Calculated properties

## CH3-terminated α-cristobalite SiO2(101) (4.9 Si-CH3/nm²), C atom (in C4F6; bonded to F and 2 C, and to Si of the surface) of reacted hexafluorobutadiene (turned into C5H3F6 (with CH3 from the slab, on Si)), 0.61 nm⁻² coverage
r2SCAN+rVV10 results
remark: other products may be lower
length of the C–F bond: 1.40 angstrom
minimum bond distance r_min(C–C): 1.49 angstrom
d_max(C–C): 1.54 angstrom
d(C–Si_surf): 1.94 angstrom
height relative to the topmost heavy atom of the surface before adsorption: -0.3 angstrom